1. SnSb2Te4 (space group P2/m, monoclinic): r2SCAN+rVV10 net magnetic moment μ 0.00 μ_B/atom
2. Nb3O7F (space group Cmm2, orthorhombic): HSE06 net magnetic moment μ 0.00 μ_B/atom
3. Y6Bi2O6Te (space group I4/mmm, tetragonal): r2SCAN net magnetic moment μ 0.00 μ_B/atom
4. BaMgZn12 (space group Fm-3c, cubic): r2SCAN net magnetic moment μ 0.00 μ_B/atom
5. Cd2NiO4 (space group P4122): r2SCAN+U net magnetic moment μ 0.00 μ_B/atom
6. BaZnP2Se6 (space group P21, monoclinic): PBEsol net magnetic moment μ 0.00 μ_B/atom
7. Hf3Te2 (space group I4/mmm, tetragonal): r2SCAN+rVV10 net magnetic moment μ 0.00 μ_B/atom
8. Nb2WRe (space group Fm-3m, cubic): r2SCAN net magnetic moment μ 0.00 μ_B/atom
9. NaPt3O6 (space group Cmmm, orthorhombic): r2SCAN (remark: the magnetic order is undecided) net magnetic moment μ 0.06 μ_B/atom
10. Al2SnSi2O8 (space group C2/c): r2SCAN net magnetic moment μ 0.00 μ_B/atom
11. Ca2Cu3O4Cl2 (space group I4/mmm, tetragonal): r2SCAN+U (remark: the magnetic order is undecided) net magnetic moment μ 0.09 μ_B/atom
12. Ge3W4Se3S8 (space group P3, trigonal): r2SCAN+D4 net magnetic moment μ 0.00 μ_B/atom
13. CsSnBi (space group C2221, orthorhombic): r2SCANh net magnetic moment μ 0.00 μ_B/atom
14. Nb4MoBeSi2 (space group I4/mcm): r2SCAN net magnetic moment μ 0.00 μ_B/atom
15. Si3As4O12 (space group R3c, rhombohedral): r2SCAN+rVV10 net magnetic moment μ 0.00 μ_B/atom
16. LuHfCN (space group P4/mmm, tetragonal): r2SCAN net magnetic moment μ 0.00 μ_B/atom
17. Zr2AsTe (space group P63/mmc, hexagonal): r2SCAN net magnetic moment μ 0.00 μ_B/atom
18. VCr3B8 (space group Cm, monoclinic): r2SCAN net magnetic moment μ 0.00 μ_B/atom
19. Cu2Al3 (space group P63/mmc): r2SCAN net magnetic moment μ 0.00 μ_B/atom
20. LaAsTe (space group Pnma, orthorhombic): r2SCAN+rVV10 net magnetic moment μ 0.00 μ_B/atom
21. zincblende ZnSe: HSE06 net magnetic moment μ 0.00 μ_B/atom
22. half-Heusler ZrNiGe: r2SCAN net magnetic moment μ 0.00 μ_B/atom
23. Mo3AlC3 (space group Pm-3m): r2SCAN net magnetic moment μ 0.00 μ_B/atom
24. BiIn2S4 (space group Imma): r2SCAN+rVV10 net magnetic moment μ 0.00 μ_B/atom
25. Cs2RbTlCu4Ge4Se12 (space group P4cc, tetragonal): HSE06 net magnetic moment μ 0.00 μ_B/atom
26. Y5Ni4AuSnSb4 (space group I-4, tetragonal): r2SCAN net magnetic moment μ 0.00 μ_B/atom
27. ZnGeF6 (space group Fm-3m): r2SCAN net magnetic moment μ 0.00 μ_B/atom
28. CaLaTiMoO6 (space group P21, monoclinic): r2SCAN+U net magnetic moment μ 0.00 μ_B/atom
29. ordered AgGa0.5Al0.5O2 (space group P-3m1, trigonal): r2SCAN net magnetic moment μ 0.00 μ_B/atom
30. Li2LuYFe2H12 (space group P3m1, trigonal): r2SCAN net magnetic moment μ 0.00 μ_B/atom
31. Ta3VO8 (space group Cmmm, orthorhombic): r2SCAN net magnetic moment μ 0.00 μ_B/atom
32. TaNbV3Ge (space group P63mc, hexagonal): r2SCAN net magnetic moment μ 0.00 μ_B/atom